Computed values

PBE+D3(BJ) predicts that a 2D sheet of HfZr2TaS8 in P2, no. 3 (1 layer thick) has a work function φ of 5.3 eV.

PBE predicts that the (11-20) surface of CoAg in P-6m2 (6.8 Å film) has a work function φ of 4.3 eV.

Experimentally, RuO2 (P42/mnm) has a work function of 4.9 eV. r²SCAN predicts that the RuO2 (100) surface in P42/mnm, no. 136 (t_film = 4.5 Å) has a work function φ of 5.5 eV.

r2SCAN+rVV10 predicts that the Co2NiSi6 (11-20) surface in P-3m1, no. 164 (t_film = 7.5 Å) has a work function φ of 5.1 eV.

PBE gives the EuGe2-type CaSi2 (11-20) surface in P-3m1, no. 164 (t_film = 9.7 Å) a work function φ of 3.9 eV.

r²SCAN predicts that the Ti2CN (110) surface in P4/mmm, no. 123 (t_film = 4.2 Å) has a work function φ of 3.2 eV.

PBE predicts that the (010) surface of WIrO4 in Cmmm (6.7 Å film) has a work function φ of 5.5 eV.

PBE gives the ordered Hf0.5Ti0.5H2 (11-20) surface in R-3m, no. 166 (t_film = 6.6 Å) a work function φ of 3.1 eV.